| compound | symmetry | system | method | cell volume per atom [A^3/atom] |
|---|---|---|---|---|
| MoS3Sr | Pm-3m | at 4.5 GPa | BEEF-vdW | 20.9 |